Simulation summary

With SCAN+rVV10, we obtain for a neutral Mo monovacancy in Mo1 S4 Se2 Te2 W3 (P3m1) (48-atom cell, chemical potentials of the pure elements) (remark: doubtful: it includes the strain energy of another functional's geometry) a defect formation energy of 6.38 eV.
Calculations on neutral Te on the Ni site (8-fold site) in Ni2 Te3 V1 (P21/m) (24-atom cell, chemical potentials of the pure elements) with r²SCAN+D3(BJ) (remark: doubtful: it includes the strain energy of another functional's geometry) yield a defect formation energy of 2.23 eV.
Calculations on neutral Mg on the Ga site in Co3 Ga1 Mg2 (R-3m) (24-atom cell, chemical potentials of the pure elements) with TM (remark: doubtful: it includes the strain energy of another functional's geometry) yield a defect formation energy of 1.55 eV.
With PBEsol, we obtain for neutral O at an interstitial site in Al2 Ga2 In1 N5 (Imm2) (30-atom cell, chemical potentials of the pure elements) a defect formation energy of 1.05 eV.
Calculations on a neutral K self-interstitial in C4 Cu1 K3 N4 (R3c) (48-atom cell, chemical potentials of the pure elements) with SCAN+rVV10 (remark: doubtful: it includes the strain energy of another functional's geometry) yield a defect formation energy of 1.35 eV.
Calculations on a neutral Ir monovacancy in Ba1 Ir1 P1 (P213) (48-atom cell, chemical potentials of the pure elements) with PET-OMat-S (machine-learned potential) yield a defect formation energy of 0.82 eV.
Calculations on a neutral Al monovacancy (site 1 of 4) in Al4 As3 P1 (R3m) (32-atom cell, chemical potentials of the pure elements) with r2SCAN yield a defect formation energy of 5.06 eV.
Calculations on a neutral Hf monovacancy in Ga1 Hf1 S1 (P4/nmm) (24-atom cell, chemical potentials of the pure elements) with r2SCAN yield a defect formation energy of 3.90 eV.
Calculations on a neutral O monovacancy (site 8 of 8) in Ge2 O8 Ti1 Zr1 (Cm) (36-atom cell, chemical potentials of the pure elements) with PBEsol yield a defect formation energy of 5.36 eV.
Calculations on a neutral O self-interstitial in In1 La3 O3 (C2/m) (28-atom cell, chemical potentials of the pure elements) with HSE06 (remark: doubtful: it includes the strain energy of another functional's geometry) yield a defect formation energy of -4.03 eV.
With PBEsol, we obtain for a neutral P monovacancy (next to 1 Al and 3 Ga) in Al3 Ga5 N4 P4 (R3m) (48-atom cell, chemical potentials of the pure elements) a defect formation energy of 1.30 eV.
Calculations on neutral Cd on the Zn site (site 4 of 4) in Cd1 Mg3 S8 Zn4 (P3m1) (64-atom cell, chemical potentials of the pure elements) with PET-OMat-S (machine-learned potential) yield a defect formation energy of 0.37 eV.
Calculations on a neutral Ta monovacancy in Fe1 Pt2 Ta1 (I4/mmm) (36-atom cell, chemical potentials of the pure elements) with r2SCAN yield a defect formation energy of 2.78 eV.
With BEEF-vdW, we obtain for neutral H at an interstitial site in Ru5 Ta4 Zn1 (P4/mmm) (40-atom cell, chemical potentials of the pure elements) (remark: doubtful: it includes the strain energy of another functional's geometry) a defect formation energy of 0.83 eV.
Calculations on neutral S on the Se site (site 2 of 9) in Mo1 S1 Se9 Ta4 (R3m) (45-atom cell, chemical potentials of the pure elements) with rVV10 yield a defect formation energy of -0.65 eV.
Calculations on a neutral Pt monovacancy in B1 La1 Pt1 Rh2 (P4/mmm) (30-atom cell, chemical potentials of the pure elements) with optB88-vdW (remark: doubtful: it includes the strain energy of another functional's geometry) yield a defect formation energy of 0.93 eV.